DFT results

According to B2GP-PLYP-D3(BJ)//ωB97X-D3(BJ), the gas-phase dissociation ZnMe(OiPr) → Zn(OiPr) + CH3 (remark: not checked against measurements) has a bond dissociation energy at 0 K of 3.14 eV.
At the B2GP-PLYP-D3(BJ)//ωB97X-D3(BJ) level, the gas-phase dissociation SiCpMe → SiCp + CH3 (remark: not checked against measurements) shows a bond dissociation energy at 0 K of 2.90 eV.
According to PBE0-D3(BJ)//ωB97X-D3(BJ), the gas-phase dissociation NH2 → NH + H (remark: not checked against measurements) has a bond dissociation energy at 0 K of 3.91 eV.
According to PBE0-D3(BJ)//ωB97X-D3(BJ), the gas-phase dissociation Ir(acac)(C4H6) → Ir(acac) + 1,3-C4H6 (acac: acetylacetonato, ligand: butadiene) (remark: not checked against measurements) has a bond dissociation energy at 0 K of 4.24 eV.
At the ωB97M-V//ωB97X-D3(BJ) level, cleavage of the SnF₂(OH)–OH bond in gas-phase SnF₂(OH)₂ (remark: not checked against measurements) shows a bond dissociation energy at 0 K of 3.66 eV.
At the B2GP-PLYP-D3(BJ)//ωB97X-D3(BJ) level, cleavage of the Fe(CO)₄–CO bond in gas-phase Fe(CO)₅ (remark: not checked against measurements; the double hybrid and the other functionals disagree; a ground state's spin is unsure; spin-contaminated) shows a bond dissociation energy at 0 K of 3.37 eV.
According to r2SCAN-D4//ωB97X-D3(BJ), the gas-phase dissociation ZnS → Zn + S (remark: not checked against measurements) has a bond dissociation energy at 0 K of 1.54 eV.
According to r2SCAN-D4//ωB97X-D3(BJ), the gas-phase dissociation Cu(acac)(SMe2) → Cu(SMe2) + acac (acac: acetylacetonato) (remark: not checked against measurements) has a bond dissociation energy at 0 K of 4.25 eV.
At the PBE0-D3(BJ)//ωB97X-D3(BJ) level, the gas-phase dissociation InMe(NMe3) → InMe + NMe3 (remark: not checked against measurements) shows a bond dissociation energy at 0 K of 0.47 eV.
At the r2SCAN-D4//ωB97X-D3(BJ) level, the removal of one chlorine atom from an isolated MoCl₃Br₂ molecule to leave MoCl₂Br₂ (remark: not checked against measurements) shows a bond dissociation energy at 0 K of 2.05 eV.
According to B2GP-PLYP-D3(BJ)//ωB97X-D3(BJ), the removal of one fluorine atom from an isolated ReF₃ molecule to leave ReF₂ (remark: not checked against measurements) has a bond dissociation energy at 0 K of 4.71 eV.
At the PBE0-D3(BJ)//ωB97X-D3(BJ) level, the gas-phase dissociation MoO(Me-amd)2 → Mo(Me-amd)2 + O (Me-amd: N,N'-dimethylacetamidinato) (remark: not checked against measurements) shows a bond dissociation energy at 0 K of 6.73 eV.
According to PBE0-D3(BJ)//ωB97X-D3(BJ), the gas-phase dissociation GeCl3(OMe) → GeCl2(OMe) + Cl (remark: not checked against measurements) has a bond dissociation energy at 0 K of 3.81 eV.
According to PBE0-D3(BJ)//ωB97X-D3(BJ), the gas-phase dissociation Nb(OEt)4 → Nb(OEt)3 + OEt (remark: not checked against measurements; a structure keeps a stray imaginary mode) has a bond dissociation energy at 0 K of 3.84 eV.
At the PBE0-D3(BJ)//ωB97X-D3(BJ) level, the gas-phase dissociation AsF2Cl → AsF2 + Cl (remark: not checked against measurements) shows a bond dissociation energy at 0 K of 3.47 eV.
At the PBE0-D3(BJ)//ωB97X-D3(BJ) level, the gas-phase dissociation SnMeEt → SnEt + CH3 (remark: not checked against measurements) shows a bond dissociation energy at 0 K of 2.31 eV.